At the PBEsol level, the (010) surface plane of Cu₂NiSn (P2₁/m, monoclinic) (8.6 Å thick film) shows a N(E) within ~0.2 eV of EF of 0.471 states/eV per atom.

According to SevenNet-0 (machine-learned potential), a neutral vacancy on the titanium sublattice (V(Ti)) (site 3 of 4) in TiSiC₂ (P3m1, trigonal) (48 atoms per supercell, pure elements as reference) has a defect formation enthalpy ΔHf of 7.27 eV.

According to PBE, BaPbSr₂Hf₄O₁₂ (P4/mmm, tetragonal) has a calculated band-gap energy of 3.47 eV.

At the r2SCAN level, the (11-20) surface of wurtzite HgSe (P63mc) (4.4 Å film) shows a γ_surf of 0.13 J/m2.